DFT results

transition-state theory on HSE06-D3(BJ)//r2SCAN+rVV10 gives the reaction C4H9S* + H* → BuSH at a full inhibitor layer of butanethiol (bound by BuSH + OH* → C4H9S* + H2O; 3.8 per nm²) on hydroxylated (-111) surface of monoclinic HfO2 with terminal and bridging OH coverages of 2.3 and 2.3 nm⁻², respectively (simulation cell cross-section 1.31 nm²) (remark: r2SCAN+rVV10 missed its lab check on layers' densities and losses; the loss may only thin the layer; the saddle may be that of another motion) a log10 of the net rate per site in s⁻¹, ignoring competing reactions (150 °C) of -5.3, a log10 of the net rate per site in s⁻¹, ignoring competing reactions (250 °C) of -0.7, a log10 of the net rate per site in s⁻¹, ignoring competing reactions (350 °C) of 2.3 and a log10 of the net rate per site in s⁻¹, ignoring competing reactions (450 °C) of 4.5.
transition-state theory on rev-vdW-DF2//r2SCAN+rVV10 predicts that the reaction [C4H10Si]H* + Hf(NMe2)4 → [C4H10Si]Hf(NMe2)3* + HNMe2 (Hf(NMe2)4 = tetrakis(dimethylamido)hafnium) at a full inhibitor layer of butylsilane (bound by SiH3(nBu) → SiC4H11* + ½ H2; 4.7 per nm²) on bare W(110) (1.48 nm² cell, gas at 10 Pa) (remark: not checked against measurements; from a constrained structure, not a true saddle; the final products' energy is unknown; with estimated vibrations) has a log10 of the net rate per site in s⁻¹, ignoring competing reactions (150 °C) of -61.7, a log10 of the net rate per site in s⁻¹, ignoring competing reactions (250 °C) of -51.2 and a log10 of the net rate per site in s⁻¹, ignoring competing reactions (350 °C) of -44.1.
transition-state theory on rev-vdW-DF2//r2SCAN+rVV10 gives the reaction RuCp2 → Ru(C5H5)* + C5H5* (opening one of the surface's Si-O bonds; RuCp2 = bis(cyclopentadienyl)ruthenium) on SiO2 (amorphous, dried, strained exposed Si, 1.4 free OH/nm²) (surface cell area 1.45 nm², p = 10 Pa) (remark: this method missed its lab check on sticking probabilities; an unconfirmed saddle; one patch of a glass that a learned potential made; the product can fall back, so it assumes a further step that takes 1 s; the slab has a lower form; with estimated vibrations) a log10 of the net rate per site in s⁻¹, ignoring competing reactions (150 °C) of -15.3, a log10 of the net rate per site in s⁻¹, ignoring competing reactions (250 °C) of -14.6, a log10 of the net rate per site in s⁻¹, ignoring competing reactions (350 °C) of -14.2 and a log10 of the net rate per site in s⁻¹, ignoring competing reactions (450 °C) of -13.8.